- WAl3 (#221): SevenNet-l3i5 (machine-learned potential) (remark: without LO-TO splitting) maximum zone-center phonon frequency (no LO-TO splitting) 346 1/cm